First-principles data

At the ωB97M-V//ωB97X-D3(BJ) level, the gas-phase reaction H2O + Si(OCH3)(OSiH3)3 → Si(OH)(OSiH3)3 + CH3OH (second reactant: a molecular model of a methoxy group; surface modeled: silica) shows a transmission coefficient κ (Eckart tunneling, highest TS, 100 °C) of 1, a transmission coefficient κ (Eckart tunneling, highest TS, 200 °C) of 1, a transmission coefficient κ (Eckart tunneling, highest TS, 300 °C) of 1 and a transmission coefficient κ (Eckart tunneling, highest TS, 400 °C) of 1.
At the rev-vdW-DF2 level, MoCl4* + Zn* → MoCl3* + ZnCl* on Mo(110) (remark: this method puts whole depositions too far uphill) shows an energy change of the surface reaction, each species adsorbed on its own of 0.86 eV.
According to LAK on r2SCAN geometries, an O atom (neighbours Ga at 1.92 Å (which has 4 O), Ga at 2.02 Å (4 O), In at 2.32 Å (6 O), In at 2.41 Å (7 O); 2.63 Å from the defect) at an O vacancy holding one H (charge +1; as H on metal; the missing O was bonded to 1 In and 2 Ga; nearest metals Ga at 2.1 Å, Ga at 2.5 Å, In at 3.1 Å, Ga at 3.2 Å and Ga at 3.6 Å) in amorphous In-Ga-O with In:Ga = 2:1 (remark: such values missed their lab check; a learned potential made the glass; the sign means little, as η is near 1) has a ¹⁷O QCC (C_Q) of 2.69 MHz and an asymmetry parameter η of the electric field gradient tensor of 0.81.
At the LAK on r2SCAN geometries level, an O atom (bonded to 1 In, 1 Ga and 1 Zn; 3.75 Å from the defect) at interstitial H (charge -1; as H on metal; nearest metals Ga at 1.7 Å, Zn at 1.7 Å, Ga at 3.0 Å, In at 3.3 Å and Ga at 3.4 Å) in InGaZnO4 in the amorphous phase (remark: such values missed their lab check; a learned potential made the glass; the structure isn't a minimum in HSE06; usually not the lowest form at this charge) shows a ¹⁷O QCC (C_Q) of 4.40 MHz.
At the DFT-HSE06 level, O vacancy near the amorphous Al2O3/amorphous InGa3Zn2O8 interface (5.1 Å into the amorphous Al2O3 from interface 2, total charge 0, reaction: the O vacancy + H2 → 2 H on its cations) (remark: one path at one site in one model; not checked against measurements) shows an apparent reaction barrier measured from the isolated neutral site and gaseous H2 of 1.48 eV and a ΔEFS vs. neutral site + H2(g) of -0.34 eV.
According to HISS, a Ge substitutional on N in hexagonal gallium nitride (net spin 2 μB at charge +1 and 1 μB at charge 0) has a generalised configuration coordinate offset ΔQ between the +1 and 0 charge states of 1.68 amu^½ Å and a peak atomic displacement for the +1/0 charge-state pair of 0.09 Å.
According to r2SCAN+rVV10 on r2SCAN geometries, an extra Ir atom in fluorosilicate glass (SiOF) with 7% F (charge 0, mean over cells) (remark: not checked against measurements; the glass is a bond-switching model) has a ΔE‡ for 10 Å migration from the lowest-energy site of 2.09 eV.
According to ωB97X-D3(BJ), gaseous Cu(NH2)2⁺ (singlet, rearranged, cation of: diamidocopper) has a Hirshfeld charge on Cu of 0.67 e.
According to transition-state theory on ωB97M-V//r2SCAN+rVV10, the reaction [C4H10O3Si]H* + MoO2Cl2 → [C4H10O3Si]MoO2Cl* + HCl at a full inhibitor layer of butyltrihydroxysilane (bound by Si(nBu)(OH)3 + OH* → SiC4H11O3* + H2O; 3.6 per nm²) on a-Al2O3 with an OH site density of 7.2 sites/nm² (1.11 nm² cell, gas at 10 Pa) (remark: not checked against measurements; an unconfirmed saddle; one patch of a glass that a learned potential made; the slab has a lower form; with estimated vibrations) has an activation energy of the reaction from the adsorbed state, from the local Arrhenius slope at 400 °C of 0.93 eV, a decadic logarithm of the rate coefficient in s⁻¹ for reaction out of the adsorbed state at 400 °C of 6.3 and a lg of the reactive collision probability at the surface at 400 °C of -4.1.
At the r2SCAN+rVV10 level, a surface Ir atom (bonded to 9 Ir, and to N of the adsorbate; 0.1 Å above the adsorbate-free surface's top heavy atom) beside intact adsorbed N2O on pristine Ir(111) (coverage 0.98 per nm²) (remark: at best metastable, as a reacted form is lower) shows a d_min(Ir–Ir) of 2.71 Å, a d_max(Ir–Ir) of 2.76 Å and a surface–adsorbate Ir–N bond length of 1.98 Å.
According to HISS, substitutional F at the O site in a-InGaZnO with In:Ga:Zn = 3:2:1 (remark: a learned potential made the glass; not checked against measurements; some of its traps are shallow in r2SCAN, and may ionise in a larger cell) has a site-to-site standard deviation of the +1/-1 thermodynamic transition level of 0.30 eV.
According to DFT-r2SCAN, an O atom (bonded to 3 In and 1 Zn; to 2 In and 2 Zn without the defect; 2.53 Å from the defect) at interstitial H (charge -1; as H on metal; nearest metals Zn at 1.6 Å, In at 1.9 Å, Zn at 2.4 Å, Zn at 2.7 Å and In at 2.8 Å) in amorphous In-Zn-O with In:Zn = 1:1 (remark: such values missed their lab check; a learned potential made the glass; usually not the lowest form at this charge) has a ¹⁷O QCC (C_Q) of -2.98 MHz and an asymmetry parameter η of the electric field gradient tensor of 0.79.
At the HSE06 on r2SCAN geometries level, an O atom (bonded to 4 In; 2.53 Å from the defect) at interstitial H (charge -1; as H on metal; nearest metals In at 1.9 Å, In at 2.0 Å, In at 3.2 Å, In at 3.4 Å and In at 3.5 Å) in amorphous In-Ga oxide (In:Ga = 3:1) (remark: such values missed their lab check; a learned potential made the glass; usually not the lowest form at this charge) shows a ¹⁷O QCC (C_Q) of -2.94 MHz.
According to r2SCAN+rVV10//rev-vdW-DF2, CH3CH2CH2CH2* → CH3CH2CH2CH* + H* on Al/Sc-terminated Al3Sc(111) (remark: the same calculation in rev-vdW-DF2 missed its lab check) has an Ea from the adsorbed reactant of 0.95 eV.
According to transition-state theory on ωB97M-V//r2SCAN+rVV10, the reaction BuNH2 → C4H11N* (in which the surface's N-Si bond parts; BuNH2 = butylamine) on amorphous Si3N4 with 4.3 NH2 and 4.3 NH per nm² (1.16 nm² cell, gas at 10 Pa) (remark: r2SCAN+rVV10 missed its lab check on sticking probabilities; its edge-sharing tetrahedra may be unusually reactive; one patch of a glass that a learned potential made; other bonds change too; the product can fall back, so it assumes a further step that takes 1 s; the slab has a lower form) has a base-10 logarithm of the per-site net rate in s⁻¹ at 150 °C, assuming no competing reactions of -3.5, a base-10 logarithm of the per-site net rate in s⁻¹ at 250 °C, assuming no competing reactions of -3.1, a base-10 logarithm of the per-site net rate in s⁻¹ at 350 °C, assuming no competing reactions of -4.1 and a base-10 logarithm of the per-site net rate in s⁻¹ at 450 °C, assuming no competing reactions of -5.5.
At the rev-vdW-DF2 level, layer of N adatoms on the Si-terminated (10-12) surface of TaSi2 (1.53 nm² cell) (remark: not checked against measurements; the surface itself rearranges) shows an average formation energy per adsorbate at a coverage of 3.9 nm⁻², relative to gas-phase N2 of -1.18 eV, an average formation energy per adsorbate at a coverage of 5.9 nm⁻², relative to gas-phase N2 of -1.06 eV, an average formation energy per adsorbate at a coverage of 7.9 nm⁻², relative to gas-phase N2 of -1.03 eV, an average formation energy per adsorbate at a coverage of 9.8 nm⁻², relative to gas-phase N2 of -0.96 eV and an average formation energy per adsorbate at a coverage of 15.7 nm⁻², relative to gas-phase N2 of -0.81 eV.
At the DFT (LDA) level, Mg-Ti co-doped wurtzite GaN with 8.33% Mg and 8.33% Ti on the cation sites ((0001) film at -2% biaxial strain, one quasi-random Ga40Mg4Ti4N48 cell) (remark: not checked against measurements) shows a piezoelectrically stiffened longitudinal sound velocity along the c axis of 8.15 km/s.
According to r2SCAN ΔSCF on r2SCAN+rVV10 geometries, a surface Ti atom (bonded to 7 Si, and to O of the adsorbate; 0.1 Å below the adsorbate-free surface's top heavy atom) beside reacted O3 (split into 3 × O (on Si and Ti)) on clean C54 TiSi2(001) surface (coverage 0.64 per nm²) (remark: its lab check passed, but had no case like this; the thin slab distorts; the surface is metastable, as it has a lower form; other products may be lower) has a Ti 2p3/2 core-level shift with respect to the substrate line of 0.37 eV, an initial-state contribution to the Ti 2p3/2 core-level shift relative to the substrate peak of 0.66 eV and a final-state relaxation term in BE(Ti 2p3/2) − BE(substrate Ti 2p3/2) of -0.29 eV.
At the harmonic transition-state theory on optB88-vdW//rev-vdW-DF2 level, CCHCH2CHCCH2CH2CHO* + O* → CCHCH2CCCH2CH2CHO* + OH* on Ru(0001) (remark: the same calculation in rev-vdW-DF2 missed its lab check on barriers) shows a log10(kf/s⁻¹) at 200 °C, per site at unit coverages of -0.7, a log10(kf/s⁻¹) at 300 °C, per site at unit coverages of 1.8, a log10(kf/s⁻¹) at 400 °C, per site at unit coverages of 3.5 and a log10 of the reverse reaction rate per site in s⁻¹ at unit coverages and 300 °C of 1.1.
At the rev-vdW-DF2//r2SCAN+rVV10 level, the removal of one surface atom as AlBr(g) on initially bare Al(111), after adsorbing 1.2 Br per nm² (0.83 nm² cell) (remark: not checked against measurements; an upper bound) shows a ΔE_removal at the most favorable site found, with any ligands drawn from the surface of 2.23 eV.
At the optB88-vdW//rev-vdW-DF2 level, the reaction PtCl2(CO)2* + Si* → PtCl(CO)2* + SiCl* on Si-terminated PtSi(011) (axes b < a < c) (remark: the same calculation in rev-vdW-DF2 missed its lab check; a pose with a barely broken bond is lower; the saddle has no imaginary mode on a rigid slab) shows an ETS − EIS, with the reactants adsorbed separately as the initial state of 0.03 eV.
According to transition-state theory on HSE06-D3(BJ)//r2SCAN+rVV10, the reaction Ru(tmm)(CO)3 → Ru(tmm)(CO)2* + CO (Ru(tmm)(CO)3 = tricarbonyl(trimethylenemethane)ruthenium) at a full inhibitor layer of methanesulfonic acid (bound by MeSO3H + OH* → CH3SO3* + H2O; 3.4 per nm²), less one molecule per cell, on a-SiO2 with an OH site density of 4.1 sites/nm² (1.45 nm² cell, gas at 10 Pa) (remark: not checked against measurements; a product has no bond to the surface, and might desorb; one patch of a glass that a learned potential made; the slab has a lower form; with estimated vibrations) has a log10 of the backward rate constant (s⁻¹) at 250 °C of 11.8, a −kB d ln k_des/d(1/T) of the gaseous product at 250 °C of 0.29 eV and a log10 k_des (k_des in s⁻¹) for the gaseous product at 250 °C of 12.3.
According to HSE06 on r2SCAN geometries, an O atom (bonded to 2 In and 1 Zn; 3.54 Å from the defect) at interstitial H (charge -1; as H on metal; nearest metals Zn at 1.8 Å, In at 1.8 Å, Zn at 3.0 Å, Ga at 3.0 Å and In at 3.0 Å) in amorphous In-Ga-Zn-O (In:Ga:Zn = 2:1:2) (remark: such values missed their lab check; a learned potential made the glass; usually not the lowest form at this charge; includes a lasting rearrangement of the glass) has a ¹⁷O QCC (C_Q) of 6.27 MHz.
At the DFT-r2SCAN level, the Si adatom on Ni-terminated δ-Ni2Si(100) (ideal cut, lowest-energy termination) (remark: this method missed its lab check on pure metals' adatoms) shows an Em∥, migration barrier in the [010] direction of 0.88 eV, a sum of formation and migration energies for diffusion along [010], stoichiometric composition at 300 °C of 1.46 eV, an Em (⊥ [010]) of 0.79 eV and a Q⊥ (E_f + Em) for diffusion perpendicular to [010], stoichiometric crystal at 300 °C of 1.37 eV.